Calculated properties

PbSnTeSe (R3m, rhombohedral) by Boltzmann equation in r2SCAN+rVV10 -> mean width of the phonons, as a share of their frequency, at 300 K by the Boltzmann equation in r2SCAN 10.14 %